First-principles data

| crystal | system | method | remark | core-level Y 3d5/2 binding energy (from the vacuum level of the adsorbate-free surface, calibrated to one measured line) [eV] |
|---|---|---|---|---|
| (111) facet of Y$_{2}$O$_{3}$ in the bixbyite structure, hydroxylated to 3.1 bridging OH per nm² | surface Y atom (bonded to 6 O, and to S of the adsorbate; 1.5 Å below the adsorbate-free surface's top heavy atom) beside reacted EtSH (split into C2H5S (on Y) and H (on O)), θ = 0.52 nm⁻² | r2SCAN ΔSCF on r2SCAN+rVV10 geometries | its lab check passed, but had no case like this; its calibration, in a metal, may not carry over; other products may be lower; less sure for a transition metal in a compound | 160.55 |